Task: estimate the LAK on r2SCAN geometries result for P-site-doped InP (F-43m) with 3.1×10²⁰ Si atoms per cm³ (1.56% of that sublattice) (periodic dopant array, charge state q = 0, cell fixed to the undoped r2SCAN+rVV10 lattice, no SOC) (remark: the same calculation in HSE06 missed its lab check).
Answer: rise of the absorption edge (undoped host with as many holes in rigid bands) 0.209 eV, optical effective mass (undoped host with as many holes in rigid bands) 0.537 m_e and unscreened plasma energy (undoped host with as many holes in rigid bands) 0.887 eV